Simulation summary

1. Lu3SbO7 (Cmcm, No. 63), (110) face: r²SCAN surface energy 1.4 J m⁻²